Calculated properties

formula	space group	system	method	result
ZnAu2O4	I41/amd	-	r2SCAN+U	calculated electronic band gap 1.14 eV
Pd8In2Sb	P4/mmm	(113) surface	r2SCAN	surface energy γ 1.22 J/m2
MnCo$_8$ intermetallic	I4/mmm	-	Meep, on r2SCAN	WGP extinction ratio at 365 nm 30.8 dB; TM transmittance of the wire-grid polarizer at 365 nm 69 %
titanium tungsten carbide (Ti$_3$WC$_4$)	R$\bar{3}$m	-	r2SCAN, from the Fermi surface	average plasma frequency 4.37 eV
ordered Mg$_{0.5}$Zn$_{0.5}$O	Pmc2$_1$	-	r2SCAN, at 300 K with vibrations	vibrationally corrected r²SCAN volume at 300 K 11.92 Å3/atom
bismuth gallium telluride (Bi$_4$GaTe$_7$)	P$\bar{3}$m1	-	r2SCAN+rVV10, for the best-conducting or the mean polarisation	interband onset energy (interband ε₂ = 1, best-conducting or average polarisation) 0.37 eV
magnesium nickel oxide (MgNi$_4$O$_8$)	R$\bar{3}$m	-	r2SCAN+U	largest atomic magnetic moment 1.70 μ_B; μ_0M_s 0.00 T; energy change from FM to the most stable non-FM ordering -5 meV per magnetic atom
Hf$_6$CO$_2$	P$\bar{3}$1m	-	r2SCAN	enthalpy of formation -1.46 eV/atom